We ran RPBE on Mn at the Σ3 (111)[1-10] symmetric tilt grain boundary (coherent twin) in fcc Ir (1.3 solute atoms per nm²) (remark: the same calculation in r2SCAN missed its lab check) and found that its segregation energy at the most stable site, relative to the most stable site in bulk Ir (negative = bound) is -0.10 eV.